Simulation summary

When Mg at the (11-23)[1-100] symmetric tilt grain boundary in hcp Ru (one solute atom per 0.83 nm²) is calculated with RPBE (remark: the same calculation in r2SCAN missed its lab check), the segregation energy at the most stable site, relative to a substitutional site in bulk Ru (negative = favorable segregation) is -1.23 eV.